Calculations on an atomically thin sheet of WSSe (R3m) (1 layer) with PBE+D3(BJ) yield a harmonic mean of the directional hole effective masses of 0.470 m_e.
With r2SCAN meta-GGA, we obtain for YLuCl6 (C2) a harmonic mean of the directional hole effective masses of 1.496 m_e.
Calculations on La8O4SeS7 (Pm) with DFT (PBEsol) yield a harmonic mean of the directional hole effective masses of 0.944 m_e and a formation energy referenced to the Pnma phases of La2OS2 and La2OSe2 of -3.713 meV atom⁻¹.
Calculations on HfMoO5 (Pmn2_1) with DFT (PBE) (remark: doubtful) yield a harmonic mean of the directional hole effective masses of 3.810 m_e.
With DFT (PBE), we obtain for Ba2SnTiO6 (Fm-3m) (remark: doubtful) a harmonic mean of the directional hole effective masses of 1.167 m_e.
With DFT (PBEsol), we obtain for an atomically thin sheet of Bi2AsSbSe3Te3 (remark: doubtful) a harmonic mean of the directional hole effective masses of 0.560 m_e.
With DFT (PBE), we obtain for Li2TaNbO6 (R-3) a harmonic mean of the directional hole effective masses of 1.868 m_e, a VRH shear modulus G of 98.52 GPa, a Hill-averaged Young's modulus of 240.5 GPa, an elastic constant C11 of 264.6 GPa, an elastic constant C12 of 50.41 GPa and an elastic constant C13 of 97.85 GPa.
With DFT-LDA, we obtain for an atomically thin sheet of Sn2PtSSe5 (Cm) (1 layer) (remark: doubtful) a harmonic mean of the directional hole effective masses of 0.683 m_e.